Crystal & Symmetry & Case & Method & Shortest H–Al bond length at the defect (80-site supercell, single k-point) [Å] & Shortest F–Al bond length at the defect (80-site supercell, single k-point) [Å] \\
\hline
alpha-Al2O3 & R-3c & H_i–F_O pair, charge -2, C1 symmetry & PBEsol at r2SCAN's lattice & 1.568 & 1.720 \\